{"formula": "Dy2W3O12", "sg": "C2/c", "xc": "GW (G₀W₀@r2SCAN)", "remark": "4f levels left out", "theoretical band gap [eV]": 5.91}